First-principles data

Formula, Symmetry, System, Functional, Remark, Result
amorphous In-Zn oxide (In:Zn = 1:1), -, "Zn atom (bonded to 4 O; 3.19 Å from the defect) at an O vacancy holding one H (charge +1; as H on metal; the missing O was bonded to 1 In and 3 Zn; nearest metals Zn at 1.7 Å, In at 2.2 Å, Zn at 2.4 Å, Zn at 2.5 Å and In at 3.3 Å)", HSE06 on r2SCAN geometries, such values missed their lab check; a learned potential made the glass, ⁶⁷Zn quadrupole coupling constant (C_Q) -15.8 MHz
diamond cubic Si, Fd-3m, "arsenic–boron complex (AsSi–BSi), most stable configuration of each charge state", r2SCAN, -, "relaxation volume ΔV_rel of the 0 charge state -15.2 Å3; dE_f/dε for biaxial strain in the (001) plane, tension positive, q = 0 116 meV/%; lowest slope of formation energy vs. tensile strain among defect orientations, uniaxial stress along [110], charge 0 52 meV/%; strain derivative of the defect formation energy for uniaxial stress along [110] (tensile strain positive), charge state 0, maximum over defect orientations 57 meV/%"
non-polar orthorhombic (Pbcn) Hf0.5Zr0.5O2 with In on 12.5% of the cation sites and Nb on 12.5% of the cation sites, -, "stress-free, one quasi-random Hf12Zr12In4Nb4O64 cell", HSE06 on r2SCAN+rVV10 geometries, not checked against measurements, "energy of the highest filled state with respect to the polar Pca2_1 phase's, with the anions as the alignment reference -0.30 eV; conduction-band-minimum shift from the polar Pca21 phase's value, anion-aligned 0.15 eV"
reaction (MeCp)* + O* → cyclo[C(CH2)CHCHCHCH]* + OH* on Rh(211), -, -, harmonic transition-state theory on RPBE//rev-vdW-DF2, -, "log10 of the forward rate constant in s⁻¹ at 200 °C, per site at unit coverages -0.3; log10 of the forward rate constant in s⁻¹ at 300 °C, per site at unit coverages 1.9; log10 of the forward rate constant in s⁻¹ at 400 °C, per site at unit coverages 3.5; log10 of the backward rate constant in site⁻¹ s⁻¹ at 300 °C and unit coverages 0.8"